Simulation summary

compound & symmetry & case & method & distance between C and its closest neighboring atom in the bulk [angstrom] & Löwdin charge of C in the bulk [e] \\
\hline
Nb & Im-3m & 1/2⟨111⟩ edge dislocation with an C interstitial, b = 1/2⟨111⟩, ξ ∥ ⟨112⟩, (110) glide plane, defect repeated periodically every 8.0 Å along the line & PBEsol & 2.06 & -0.65 \\